Computed values

When LaYCu2S4 (lanthanum yttrium copper sulfide) (P-3m1, no. 164) (+0.75% (11-20) biaxial strain) is calculated with hybrid DFT (HSE06), the theoretical band gap Eg is 2.92 eV.
When TiV2Si6 (titanium vanadium silicide) (C222, no. 21) (with the lattice vectors of TiNb2Si6) is calculated with DFT (PBEsol), the theoretical band gap Eg is 0.00 eV.
When K2CaCl4 (potassium calcium chloride) (C2/m, no. 12) (+2% (010) biaxial strain) is calculated with HSEsol, the theoretical band gap Eg is 6.24 eV.
When TiNbCN (R3m, no. 160) (at 7.5 GPa) is calculated with WC, the theoretical band gap Eg is 0.00 eV.
We ran DD-PBE0 on HgF2 (mercury fluoride) (Pnma, no. 62) and found that its theoretical band gap Eg is 3.55 eV.
We ran r2SCAN+D3(BJ)-ATM+SOC on BaRh2GaAs (barium rhodium gallium arsenide) (I4mm, no. 107) and found that its theoretical band gap Eg is 0.00 eV.
We ran hybrid DFT (HSE06) on Zr2NbIr intermetallic (Ama2, no. 40) (with the lattice vectors of Ta2NbIr) and found that its theoretical band gap Eg is 0.00 eV.
We ran r2SCAN+D3(BJ)-ATM on Al2MgGeO6 (R3, no. 146) (with the lattice vectors of MgAl2SnO6) and found that its theoretical band gap Eg is 4.56 eV.
When CuV2O6 (P-1) (-0.5% uniaxial strain along [001]) is calculated with r2SCAN+rVV10, the theoretical band gap Eg is 1.47 eV.
When SrCoO6Br (P312) (-0.5% uniaxial strain along [0001]) is calculated with hybrid DFT (HSE06), the theoretical band gap Eg is 2.87 eV.
When RhIn2 intermetallic (P4/mmm, no. 123) (with the lattice vectors of CoIn2) is calculated with hybrid DFT (HSE06), the theoretical band gap Eg is 0.00 eV.
We ran HSE12s on Si2GeSn (Cm, no. 8) (uniaxially strained by -1.5% along [010]) and found that its theoretical band gap Eg is 0.37 eV.